Calculated properties

cubic Y2O3, Cu_Y defect, on the Y site with 6 O neighbours at a mean 2.28 Å, net spin 2 μB at charge 0 and 1 μB at charge -1, in a metastable form at charge -1 by hybrid DFT (HSE06) (remark: such energies were too low in their lab check) => Eem for electron capture at q = 0 (vertical, if radiative) 2.89 eV, vertical photoionization energy for electron emission from charge state -1 5.20 eV